First-principles data

At the r2SCANh level, Zn7Be24GeTe32 [R3m] shows a volume of 24.1 Å³ per atom. At the r2SCAN+rVV10 level, triclinic K8HC15O(OH)7 [P-1, triclinic] shows a net moment of 0.00 μB per atom. At the r2SCAN+U (on a learned potential's structures, which DFT didn't relax again where its forces were small, with any size correction from that potential's own relaxations) level, orthorhombic LuFeO3 [Pnma, orthorhombic] (ion: Cu, by: interstitial, directions: 1) shows a migration barrier for interstitial Cu along the easiest path of 0.63 eV. At the r²SCAN level, hexagonal LiNiSn [P6_3/mmc, hexagonal] shows a volume of 15.2 Å³ per atom. At the r2SCAN+U level, a neutral vacant O site in tetragonal NiScAlO4 [P4_122, tetragonal] shows a change of the net moment by a vacancy of 0.00 μB. At the HSE level, triclinic Ca7BeNb8F48 [P1, triclinic] (remark: the magnetic order is undecided) shows a net moment of 0.06 μB per atom. At the r²SCAN level, tetragonal Ba3RuO5 [P4/mmm, tetragonal] (remark: the magnetic order is undecided) shows a net moment of 0.22 μB per atom. According to PET-MAD, anharmonic (SCPH), on a structure that the potential relaxed and DFT didn't, CsMoReO7 [Cmc21] (temperature: 300) has a lowest static frequency in the superlattice at 300 K by SCPH in a learned potential of 14 cm⁻¹, a static frequency of the softest mode that doubles the cell at 300 K by SCPH in a learned potential of 14 cm⁻¹, an anharmonicity σ, with zero-point motion, at 300 K by SCPH in a learned potential of 0.23, a vibrational free energy at 300 K by SCPH in a learned potential of 28.6 meV per atom, a temperature from which it is stable by SCPH in a learned potential of 0.0 K and an anharmonicity σ, without zero-point motion, at 300 K by SCPH in a learned potential of 0.25.